Calculations on Te2Zr3 (space group I4/mmm, No. 139) (+1.5% biaxial strain in the (001) plane) with rev-vdW-DF2 yield an electronic density of states near the Fermi level (within about 0.2 eV) of 0.632 states/eV per atom, a strain energy Es of 6.309 meV atom⁻¹ and an average in-plane stress (tensile positive) of 2.718 GPa.
Calculations on Ir8Si (space group I4/mmm, No. 139) with optB88-vdW yield an electronic density of states near the Fermi level (within about 0.2 eV) of 1.149 states/eV per atom.
With MS-B86bl, we obtain for Au8In (space group I4/mmm, No. 139) (remark: doubtful) an electronic density of states near the Fermi level (within about 0.2 eV) of 0.328 states/eV per atom.
Calculations on Ge2Mo5Ti (space group P-4m2, No. 115) (at 12 GPa) with LAK yield an electronic density of states near the Fermi level (within about 0.2 eV) of 0.410 states/eV per atom.
With HSE06 hybrid DFT, we obtain for AlCMoNb (space group P-3m1, No. 164) an electronic density of states near the Fermi level (within about 0.2 eV) of 0.317 states/eV per atom.
Calculations on Ge2MoSi4W2 (space group Fmm2, No. 42) (+1.5% shear strain between [001] and [100]) with rev-vdW-DF2 yield an electronic density of states near the Fermi level (within about 0.2 eV) of 0.143 states/eV per atom, a strain energy Es of 1.326 meV atom⁻¹ and a shear stress of 1.971 GPa.
Calculations on CdNa6Sn2 (space group C2/m, No. 12) (at 6 GPa) with PBEsol+SOC yield an electronic density of states near the Fermi level (within about 0.2 eV) of 0.178 states/eV per atom.
With r2SCAN meta-GGA, we obtain for Ba2In5Al3 (space group P-4m2) (at 2 GPa) an electronic density of states near the Fermi level (within about 0.2 eV) of 0.242 states/eV per atom.
With r2SCAN meta-GGA, we obtain for ordered Hf0.125Zr0.875 (space group Immm, No. 71) an electronic density of states near the Fermi level (within about 0.2 eV) of 0.973 states/eV per atom.
Measurements on Fe (γ (fcc), Fm-3m) find an ordered moment of 0.7 μB (for Fe, approximate, metastable γ-Fe at low temperature). Calculations on Fe (space group Fm-3m) with r2SCAN meta-GGA yield an electronic density of states near the Fermi level (within about 0.2 eV) of 0.815 states/eV per atom, an average electron speed at the Fermi level of 4.366 10⁵ m/s, a DOS spin polarization near EF of -68.04 % and a maximum site-projected spin moment of 2.874 μ_B.
Calculations on YNiIn (space group P63/mmc) with DFT (PBEsol) yield an electronic density of states near the Fermi level (within about 0.2 eV) of 0.655 states/eV per atom and a relative energy E_rel (reference: P-62m structure) of 106.7 meV atom⁻¹.
Measurements on CoPd (phase not stated) at ambient pressure find an ordered moment of 1.97 μB (for Co, neutron diffraction). With DFT-LDA, we obtain for CoPd (space group R-3m, No. 166) (at 9 GPa) an electronic density of states near the Fermi level (within about 0.2 eV) of 1.048 states/eV per atom, an average electron speed at the Fermi level of 3.683 10⁵ m/s, a DOS spin polarization near EF of -71.57 %, a maximum site-projected spin moment of 1.816 μ_B, a MCA energy (positive for easy-axis anisotropy) of 0.120 meV atom⁻¹ and a K_MCA (> 0 for an easy axis) of 1.573 MJ/m³.
Calculations on Ga2Ir3Ta (space group P4/mmm, No. 123) (at 5 GPa) with r2SCAN+SOC yield an electronic density of states near the Fermi level (within about 0.2 eV) of 0.259 states/eV per atom.
Calculations on NaCl-type GaTe (at 4 GPa) with SCAN yield an electronic density of states near the Fermi level (within about 0.2 eV) of 0.340 states/eV per atom and an average electron speed at the Fermi level of 13.24 10⁵ m/s.
With DFT (PBEsol), we obtain for In3S4 (space group Cmmm, No. 65) (-1% uniaxial strain along [010]) an electronic density of states near the Fermi level (within about 0.2 eV) of 0.136 states/eV per atom and a σ (uniaxial, tension positive) of -1.075 GPa.
With DFT-LDA, we obtain for Mn2CoAl3 (space group P4/mmm) (+3% biaxial strain in the (001) plane) an electronic density of states near the Fermi level (within about 0.2 eV) of 0.810 states/eV per atom, a DOS spin polarization near EF of -71.77 %, a maximum site-projected spin moment of 1.681 μ_B, a MCA energy (positive for easy-axis anisotropy) of 0.064 meV atom⁻¹, a K_MCA (> 0 for an easy axis) of 0.866 MJ/m³ and an orbital magnetic moment μL of the most magnetic species of 0.057 μ_B.
With DFT (PBEsol), we obtain for MnNi3Sc2 (space group Cmmm, No. 65) an electronic density of states near the Fermi level (within about 0.2 eV) of 0.706 states/eV per atom, a DOS spin polarization near EF of -23.22 % and a maximum site-projected spin moment of 3.326 μ_B.
With HSE06 hybrid DFT, we obtain for CrFe3 (space group Pm-3n) (remark: doubtful) an electronic density of states near the Fermi level (within about 0.2 eV) of 0.413 states/eV per atom, a DOS spin polarization near EF of -25.18 % and a maximum site-projected spin moment of 3.354 μ_B.
With SCAN, we obtain for Hf2C (space group P-3m1) an electronic density of states near the Fermi level (within about 0.2 eV) of 0.607 states/eV per atom and an average electron speed at the Fermi level of 3.626 10⁵ m/s.
With DFT (PBEsol), we obtain for RhTa4 (space group I4/m, No. 87) (-3% biaxial strain in the (001) plane) an electronic density of states near the Fermi level (within about 0.2 eV) of 0.683 states/eV per atom, a strain energy Es of 30.66 meV atom⁻¹ and an average in-plane stress (tensile positive) of -9.835 GPa.
Calculations on Co3Ge (space group Fm-3m, No. 225) with r2SCAN meta-GGA yield an electronic density of states near the Fermi level (within about 0.2 eV) of 0.723 states/eV per atom, an average electron speed at the Fermi level of 3.590 10⁵ m/s, a DOS spin polarization near EF of -52.42 % and a maximum site-projected spin moment of 1.822 μ_B.
With r2SCAN-L, we obtain for GaMg3Sn4Sr2 (space group P-4m2, No. 115) (remark: doubtful) an electronic density of states near the Fermi level (within about 0.2 eV) of 0.230 states/eV per atom.
With LDA (VWN), we obtain for CuIrMgZn (space group Pmmm, No. 47) an electronic density of states near the Fermi level (within about 0.2 eV) of 0.285 states/eV per atom and an average electron speed at the Fermi level of 6.793 10⁵ m/s.
With rVV10, we obtain for Ti3HfCN3 (space group P4/mmm) an electronic density of states near the Fermi level (within about 0.2 eV) of 0.409 states/eV per atom.
With r2SCAN meta-GGA, we obtain for Re5Sc (space group C2/m, No. 12) an electronic density of states near the Fermi level (within about 0.2 eV) of 0.741 states/eV per atom, a GH of 128.3 GPa, an E_VRH of 335.7 GPa, a polycrystalline Poisson's ratio ν (Hill average) of 0.308, a longitudinal wave speed cL in a polycrystal of 5.122 km s⁻¹ and a transverse elastic wave velocity in the polycrystal of 2.696 km s⁻¹.
Calculations on CdCu4Ti (space group F-43m, No. 216) with HSE06 hybrid DFT yield an electronic density of states near the Fermi level (within about 0.2 eV) of 0.216 states/eV per atom, a GH of 56.70 GPa, an E_VRH of 147.7 GPa, a single-crystal elastic constant C11 of 190.6 GPa, a single-crystal elastic constant C12 of 91.93 GPa and a single-crystal elastic constant C44 of 62.21 GPa.
Calculations on Ir4CuPd3 (space group Fmm2) (on the lattice of Ir4CuNi3) with r2SCAN meta-GGA yield an electronic density of states near the Fermi level (within about 0.2 eV) of 0.941 states/eV per atom.
With WC, we obtain for Co2FeGa (space group Fm-3m, No. 225) (at 3 GPa) an electronic density of states near the Fermi level (within about 0.2 eV) of 0.279 states/eV per atom, an average electron speed at the Fermi level of 6.032 10⁵ m/s, a DOS spin polarization near EF of 55.52 % and a maximum site-projected spin moment of 2.733 μ_B.
With DFT-LDA, we obtain for Au2CuSn (space group Fm-3m, No. 225) an electronic density of states near the Fermi level (within about 0.2 eV) of 0.263 states/eV per atom and an average electron speed at the Fermi level of 9.503 10⁵ m/s.
Calculations on GaVZn (space group P6_3/mmc, No. 194) (at 1.5 GPa) with HSE06 hybrid DFT yield an electronic density of states near the Fermi level (within about 0.2 eV) of 0.418 states/eV per atom, a DOS spin polarization near EF of -32.22 % and a maximum site-projected spin moment of 2.302 μ_B.
Calculations on Y4IrS3 (space group Cmmm) with rSCAN yield an electronic density of states near the Fermi level (within about 0.2 eV) of 0.624 states/eV per atom.
Calculations on YbZn (space group Pm-3m, No. 221) (on the lattice of YbPt) with DFT-LDA (remark: doubtful: the average over energy may be far from the value at the Fermi level itself, and can even change the other way) yield an electronic density of states near the Fermi level (within about 0.2 eV) of 1.129 states/eV per atom.